Simulation summary

r²SCAN run on alpha-Al2O3 in #167, complex formed by a gallium-on-aluminum substitution and the hydrogen interstitial (Ga(Al)–H(i)), μ_tot(q = 0) = 1 μB, μ_tot(q = -1) = 0 μB (remark: one charge is never the lowest (negative U); this method missed its lab check) finished: (0/−) thermodynamic transition level above the valence band edge = 3.78 eV, (0/−) thermodynamic transition level below the conduction band edge = 3.37 eV
HSE run on monoclinic As2Se3, vanadium-on-arsenic substitution, Wyckoff position 4e, coordinated by 3 Se at 2.42 Å on average (remark: less sure for a partly filled d or f shell; this method missed its lab check) finished: (+/0) thermodynamic transition level above the valence band edge = 0.25 eV, (+/0) thermodynamic transition level below the conduction band edge = 1.78 eV, (0/−) thermodynamic transition level above the valence band edge = 1.29 eV, (0/−) thermodynamic transition level below the conduction band edge = 0.75 eV
DD-r²SCAN run on α-quartz O2Si, complex formed by a boron-on-silicon substitution and a nitrogen-on-oxygen substitution (BSi–NO), lowest-energy configuration for each charge state (remark: the spin is unsure; not checked against measurements) finished: (0/−) thermodynamic transition level above the valence band edge = 5.23 eV, pressure derivative of the (0/-1) level position above the valence-band maximum = -27 meV/GPa, ∂(E_CBM − ε(0/-1))/∂P = 156 meV/GPa
dielectric-dependent range-separated hybrid r²SCAN run on Ge adatom on free-standing monolayer 2H-MoSe2 (remark: the defect holds the carrier little better than the perfect sheet does; such values missed their lab check) finished: (0/−) thermodynamic transition level above the valence band edge = 2.45 eV, (0/−) thermodynamic transition level below the conduction band edge = -0.01 eV, absolute (0/-1) transition level (vacuum level = 0) = -3.54 eV
r²SCAN+rVV10 with HSE06 band edges run on rock salt PbS, carbon interstitial (C(i)) (remark: a lower state may be missing; spin-orbit coupling matters here, and is left out; a charge may not be stable; this method missed its lab check) finished: (4+/+) thermodynamic transition level above the valence band edge = 0.20 eV, (4+/+) thermodynamic transition level below the conduction band edge = 0.60 eV
r²SCAN run on InP, rhodium-on-indium substitution (RhIn), lowest-energy configuration for each charge state (remark: the spin is unsure) finished: (+/0) thermodynamic transition level above the valence band edge = 0.39 eV, pressure derivative of the (+1/0) level position above the valence-band maximum = -4 meV/GPa, ∂(E_CBM − ε(+1/0))/∂P = 90 meV/GPa
DD-r²SCAN run on hexagonal La2O3 in #164, carbon-on-lanthanum substitution (CLa), overall spin moment 1 μB when the defect charge is 0, 0 μB when it is -1, metastable arrangement when it is 0 (remark: it has rearranged away from the named sites; one charge is never the lowest (negative U)) finished: (0/−) thermodynamic transition level above the valence band edge = 3.14 eV, (0/−) thermodynamic transition level below the conduction band edge = 2.89 eV
r²SCAN with HSE06 band edges run on MgO2Zn in #26, boron-on-oxygen substitution (BO), ordered alloy, lattice site 2a, coordination shell Mg ×2, Zn ×2 at avg. 1.98 Å (remark: an unsure finite-size correction; the host's gap may be too narrow; the carriers probably lie mostly on the host's atoms) finished: (5+/3+) thermodynamic transition level above the valence band edge = 1.44 eV, (5+/3+) thermodynamic transition level below the conduction band edge = 2.42 eV
HISS run on GaN, complex formed by a scandium-on-gallium substitution and the fluorine interstitial (Sc(Ga)–F(i)), μ_tot(q = +1) = 0 μB, μ_tot(q = 0) = 1 μB (remark: the same atoms are lower as another defect; one charge is never the lowest (negative U); this method missed its lab check) finished: (+/0) thermodynamic transition level above the valence band edge = 0.96 eV, (+/0) thermodynamic transition level below the conduction band edge = 3.10 eV
r²SCAN with HSE06 band edges run on Ga3AlP4 in P-43m, Pd on Al's site, an ordered alloy (remark: less sure for a partly filled d or f shell) finished: (+/0) thermodynamic transition level above the valence band edge = 0.53 eV, (+/0) thermodynamic transition level below the conduction band edge = 1.76 eV, (0/−) thermodynamic transition level above the valence band edge = 0.95 eV, (0/−) thermodynamic transition level below the conduction band edge = 1.34 eV, (−/2−) thermodynamic transition level above the valence band edge = 1.67 eV, (−/2−) thermodynamic transition level below the conduction band edge = 0.62 eV
r²SCAN run on wurtzite AlN in P63mc, Ga on Al's site next to Hf on Al's site, in its lowest form at each charge (remark: its two charges lie on unlike sites or axes; not checked against measurements) finished: (0/−) thermodynamic transition level above the valence band edge = 4.46 eV, pressure derivative of the (0/-1) level position above the valence-band maximum = 29 meV/GPa, ∂(E_CBM − ε(0/-1))/∂P = 13 meV/GPa
HSE run on N2OSi2 in #36, complex formed by a carbon-on-nitrogen substitution and a nitrogen antisite on the oxygen site (CN–NO), lowest-energy configuration for each charge state (remark: not checked against measurements) finished: (+/0) thermodynamic transition level above the valence band edge = 0.83 eV, pressure derivative of the (+1/0) level position above the valence-band maximum = 18 meV/GPa, ∂(E_CBM − ε(+1/0))/∂P = 40 meV/GPa
HSE run on anatase (O2Ti), vanadium-on-titanium substitution, μ_tot(q = +1) = 0 μB, μ_tot(q = 0) = 1 μB finished: (+/0) thermodynamic transition level above the valence band edge = 2.07 eV, (+/0) thermodynamic transition level below the conduction band edge = 1.61 eV
r²SCAN+rVV10+SOC run on Al substituting for S in free-standing monolayer 1T-HfS2 (remark: a shallow level, mostly set by the cell's size; depends on the cell's size; such values missed their lab check) finished: (+/0) thermodynamic transition level above the valence band edge = 1.25 eV, (+/0) thermodynamic transition level below the conduction band edge = 0.31 eV, absolute (+1/0) transition level (vacuum level = 0) = -5.39 eV
HISS run on 4H-CSi, complex formed by a silicon antisite on the carbon site and the fluorine interstitial (Si(C)–F(i)), quasi-cubic C site, spin moment 0 μB in charge state +3 and 1 μB in charge state +2 (remark: one charge is never the lowest (negative U); this method missed its lab check) finished: (3+/2+) thermodynamic transition level above the valence band edge = 1.31 eV, (3+/2+) thermodynamic transition level below the conduction band edge = 2.37 eV
HSE run on zircon (O4SiZr), lanthanum-on-zirconium substitution (LaZr), μ_tot(q = +1) = 2 μB, μ_tot(q = 0) = 1 μB finished: (+/0) thermodynamic transition level above the valence band edge = 0.16 eV, (+/0) thermodynamic transition level below the conduction band edge = 6.30 eV
DD-RSH-CAM + a hydrogenic model with r²SCAN's band mass run on Ge4SeS3 in P-1, Er on Ge's site, an ordered alloy, on the 2i site with 3 S neighbours at a mean 2.44 Å (remark: this method missed its lab check; 4f levels left out) finished: (+/0) thermodynamic transition level above the valence band edge = 1.54 eV, (+/0) thermodynamic transition level below the conduction band edge = 0.03 eV
DD-RSH-CAM run on CN4Si2 in #41, tin-on-carbon substitution (SnC) (remark: the carriers may be the host's own; a charge may not be stable) finished: (3+/2+) thermodynamic transition level above the valence band edge = 0.77 eV, (3+/2+) thermodynamic transition level below the conduction band edge = 6.69 eV, (2+/+) thermodynamic transition level above the valence band edge = 1.51 eV, (2+/+) thermodynamic transition level below the conduction band edge = 5.94 eV
r²SCAN+rVV10 with HSE06 band edges run on MgSe2Zn in #115, ruthenium interstitial (Ru(i)), alloy with ordered site occupancies (remark: a lower state may be missing; less sure for a partly filled d or f shell; the host's gap may be too narrow) finished: (2+/+) thermodynamic transition level above the valence band edge = 1.20 eV, (2+/+) thermodynamic transition level below the conduction band edge = 1.74 eV, (+/0) thermodynamic transition level above the valence band edge = 1.89 eV, (+/0) thermodynamic transition level below the conduction band edge = 1.05 eV
HSE run on ferroelectric LiNbO3 in R3c, Br on O's site (remark: an unsure finite-size correction; a lower state may be missing; the host's gap is unsure; this method missed its lab check) finished: (7+/5+) thermodynamic transition level above the valence band edge = 1.21 eV, (7+/5+) thermodynamic transition level below the conduction band edge = 3.92 eV
HISS run on OZn, complex formed by a silver-on-zinc substitution and the zinc vacancy (AgZn–VZn), μ_tot(q = -1) = 0 μB, μ_tot(q = -2) = 1 μB (remark: this method missed its lab check) finished: (−/2−) thermodynamic transition level above the valence band edge = 1.36 eV, (−/2−) thermodynamic transition level below the conduction band edge = 2.10 eV
r²SCAN run on MgO, complex formed by a boron-on-magnesium substitution and a titanium-on-magnesium substitution (BMg–TiMg), lowest-energy configuration for each charge state (remark: not checked against measurements) finished: (3+/2+) thermodynamic transition level above the valence band edge = 2.55 eV, pressure derivative of the (+3/+2) level position above the valence-band maximum = -8 meV/GPa, ∂(E_CBM − ε(+3/+2))/∂P = 69 meV/GPa
HSE run on HfO4Zr in #2, lanthanum-on-zirconium substitution (LaZr), alloy with ordered site occupancies (remark: less sure for a partly filled d or f shell; the host's gap may be too narrow; not checked against measurements) finished: (+/−) thermodynamic transition level above the valence band edge = 1.01 eV
r²SCAN with HSE06 band edges run on t-HfO2, iridium-on-hafnium substitution (IrHf) (remark: spin-orbit coupling matters here, and is left out; less sure for a partly filled d or f shell; the host's gap may be too narrow) finished: (2+/+) thermodynamic transition level above the valence band edge = 1.83 eV, (2+/+) thermodynamic transition level below the conduction band edge = 4.54 eV, (+/0) thermodynamic transition level above the valence band edge = 2.22 eV, (+/0) thermodynamic transition level below the conduction band edge = 4.14 eV, (0/−) thermodynamic transition level above the valence band edge = 3.11 eV, (0/−) thermodynamic transition level below the conduction band edge = 3.26 eV